r2SCAN+D4 predicts that As2Se2IBr (Pm) (remark: doubtful: it includes the strain energy of another functional's geometry) has an energy of mixing from AsSeBr and AsSeI in the P21/m structure of 1.081 meV/atom.